r2SCAN+rVV10 gives a Mo atom (in C8H24MoN4; bonded to 4 N, and to 2 O of the surface) of reacted Mo(NMe2)4 (inserted into a surface Si-O bond) on amorphous SiO₂ bearing 4.1 fluorine atoms per square nanometer (at a coverage of 0.69/nm²) (remark: one small patch, and a learned potential made the glass; the surface is metastable, as it has a lower form; other products may be lower) a shortest Mo–N bond length of 1.93 angstrom, a largest bond length d(Mo–N) of 2.45 angstrom, a smallest r(Mo–O) to a substrate atom of 2.14 angstrom, a longest adsorbate–surface Mo–O bond of 2.57 angstrom and a Δz above the uppermost heavy atom of the adsorbate-free surface of 0.3 angstrom.